Simulation summary

formula; system; theory; remark; result
amorphous Ga-Zn oxide (Ga:Zn = 1:1); O atom (neighbours Ga at 1.83 Å (which has 4 O), Zn at 1.93 Å (4 O), Zn at 1.97 Å (5 O)), defect-free, quenched sample 1, 1 eV broadening, energy scale calibrated to ZnO's measured peak; LAK with a full core hole on r2SCAN geometries; "such values missed their lab check; a learned potential made the glass"; "rising-edge energy at 0.25 Mb in the O K-edge absorption spectrum 532.20 eV; normalized first moment of the O K-edge XAS spectrum over 528–548 eV 538.45 eV; position of the 1st of 2 absorption peaks at the O K edge 534.8 eV; O K-edge NEXAFS peak energy (2nd peak out of 2) 538.0 eV"
amorphous In-Ga-O with In:Ga = 2:1; "O atom (of a hydroxyl; neighbours Ga at 1.91 Å (which has 5 O), Ga at 2.08 Å (5 O), In at 2.52 Å (6 O); H at 0.978 Å; 0.98 Å from the defect) at interstitial H (charge +1; as a hydroxyl; nearest metals Ga at 2.4 Å, In at 2.4 Å, Ga at 2.6 Å, Ga at 2.6 Å and In at 2.8 Å), broadening = 1 eV, energy calibrated to expt. ZnO peak"; LAK with a full core hole on r2SCAN geometries; "such values missed their lab check; a learned potential made the glass; includes a lasting rearrangement of the glass"; "rising-edge energy at 0.25 Mb in the O K-edge absorption spectrum 534.09 eV; normalized first moment of the O K-edge XAS spectrum over 528–548 eV 539.48 eV; position of the 1st of 2 absorption peaks at the O K edge 536.5 eV; O K-edge NEXAFS peak energy (2nd peak out of 2) 539.5 eV"
amorphous In-Zn-O with In:Zn = 2:1; O atom (neighbours In at 2.07 Å (which has 5 O), In at 2.12 Å (5 O), In at 2.16 Å (5 O)), pristine, quenched model 7, 1 eV broadening, energies calibrated against the measured ZnO peak; LAK with a full core hole on r2SCAN geometries; "such values missed their lab check; a learned potential made the glass"; "rising-edge energy at 0.25 Mb in the O K-edge absorption spectrum 531.35 eV; normalized first moment of the O K-edge XAS spectrum over 528–548 eV 538.01 eV; position of the 1st of 5 absorption peaks at the O K edge 533.2 eV; O K-edge NEXAFS peak energy (2nd peak out of 5) 535.4 eV; O K-edge absorption peak energy (3rd of 5 peaks) 537.5 eV; O K-edge XANES peak energy (peak 4 of 5) 540.2 eV"
amorphous InGaZnO4 (cooled at 3 K/ps); O atom (neighbours Ga at 1.84 Å (which has 4 O), Ga at 1.97 Å (5 O), In at 2.15 Å (6 O)), defect-free, quenched sample 8, 1 eV broadening, energy scale calibrated to ZnO's measured peak; r2SCAN with a full core hole; "such values missed their lab check; a learned potential made the glass"; "rising-edge energy at 0.25 Mb in the O K-edge absorption spectrum 532.04 eV; normalized first moment of the O K-edge XAS spectrum over 528–548 eV 538.79 eV; position of the 1st of 4 absorption peaks at the O K edge 534.2 eV; O K-edge NEXAFS peak energy (2nd peak out of 4) 537.2 eV; O K-edge absorption peak energy (3rd of 4 peaks) 539.4 eV; O K-edge XANES peak energy (peak 4 of 4) 543.8 eV"
amorphous mixed oxide of indium, gallium and zinc in the atomic proportions 2:3:1; O atom (neighbours Ga at 1.85 Å (which has 4 O), Ga at 1.88 Å (4 O), Ga at 2.00 Å (5 O)), pristine, quenched model 6, 1 eV broadening, energies calibrated against the measured ZnO peak; r2SCAN with a full core hole; "such values missed their lab check; a learned potential made the glass"; "rising-edge energy at 0.25 Mb in the O K-edge absorption spectrum 532.59 eV; normalized first moment of the O K-edge XAS spectrum over 528–548 eV 538.53 eV; position of the 1st of 2 absorption peaks at the O K edge 535.1 eV; O K-edge NEXAFS peak energy (2nd peak out of 2) 538.0 eV"
amorphous mixed oxide of indium, gallium and zinc in the atomic proportions 1:4:1; "O atom (neighbours Ga at 1.83 Å (which has 4 O), Ga at 1.92 Å (5 O), In at 2.12 Å (6 O); 3.65 Å from the defect) at an O vacancy (charge 0; the missing O was bonded to 1 In and 2 Ga; nearest metals In at 1.2 Å, Ga at 1.6 Å, Ga at 3.2 Å, Ga at 3.3 Å and Ga at 3.4 Å), broadening = 1 eV, energy calibrated to expt. ZnO peak"; r2SCAN with a full core hole; "such values missed their lab check; a learned potential made the glass; includes a lasting rearrangement of the glass"; "rising-edge energy at 0.25 Mb in the O K-edge absorption spectrum 531.93 eV; normalized first moment of the O K-edge XAS spectrum over 528–548 eV 539.01 eV; position of the 1st of 2 absorption peaks at the O K edge 533.9 eV; O K-edge NEXAFS peak energy (2nd peak out of 2) 540.9 eV"
amorphous In-Zn-O with In:Zn = 1:5; "O atom (of a hydroxyl; neighbours Zn at 1.99 Å (which has 4 O), Zn at 2.07 Å (4 O), In at 2.17 Å (5 O); H at 1.022 Å; 1.02 Å from the defect) at interstitial H (charge +1; as a hydroxyl; nearest metals Zn at 2.4 Å, Zn at 2.5 Å, Zn at 2.5 Å, Zn at 2.6 Å and In at 2.7 Å), broadening = 1 eV, energy calibrated to expt. ZnO peak"; r2SCAN with a full core hole; "such values missed their lab check; a learned potential made the glass"; "rising-edge energy at 0.25 Mb in the O K-edge absorption spectrum 533.10 eV; normalized first moment of the O K-edge XAS spectrum over 528–548 eV 539.81 eV; position of the 1st of 3 absorption peaks at the O K edge 535.1 eV; O K-edge NEXAFS peak energy (2nd peak out of 3) 539.6 eV; O K-edge absorption peak energy (3rd of 3 peaks) 545.1 eV"
amorphous Ga-Zn-O with Ga:Zn = 1:5; O atom (neighbours Ga at 1.84 Å (which has 4 O), Zn at 1.99 Å (5 O), Zn at 1.99 Å (4 O), Zn at 2.11 Å (5 O)), pristine, quenched model 3, 1 eV broadening, energies calibrated against the measured ZnO peak; LAK with a full core hole on r2SCAN geometries; "such values missed their lab check; a learned potential made the glass"; "rising-edge energy at 0.25 Mb in the O K-edge absorption spectrum 532.41 eV; normalized first moment of the O K-edge XAS spectrum over 528–548 eV 538.75 eV; position of the 1st of 3 absorption peaks at the O K edge 534.6 eV; O K-edge NEXAFS peak energy (2nd peak out of 3) 540.8 eV; O K-edge absorption peak energy (3rd of 3 peaks) 546.8 eV"